PtCu in No. 129 by r²SCAN -> resistivity ρ at 300 K 5.4 μΩ·cm